Computed values

Within r²SCAN+rVV10, the (100) surface of HgCd2Te3 (Imm2) is found to have a surface energy per unit area of 0.33 J/m^2.